Computed values

Q: What does r²SCAN give for YScZn2Sn2 (P63/mmc)?
A: The energy of the highest-frequency phonon mode is 29 meV.

Q: What does PBEsol+SOC give for orthorhombic HfTi₂N (Cmmm, no. 65)?
A: The energy of the highest-frequency phonon mode is 83 meV.

Q: What does r²SCAN give for YNi4Al (Cmmm)?
A: The energy of the highest-frequency phonon mode is 51 meV.

Q: What does r²SCAN give for tetragonal Mg₂RhAu (P4/mmm, no. 123)?
A: The energy of the highest-frequency phonon mode is 44 meV.

Task: estimate the r²SCAN result for Zr5SiSb3 (P63/mcm).
Answer: energy of the highest-frequency phonon mode 46 meV

Q: What does r²SCAN give for orthorhombic Pr₃Ni₄Ge₄ (Immm, no. 71)?
A: The energy of the highest-frequency phonon mode is 32 meV.

Q: What does r²SCAN give for orthorhombic TiAsTe (Immm, no. 71)?
A: The energy of the highest-frequency phonon mode is 37 meV.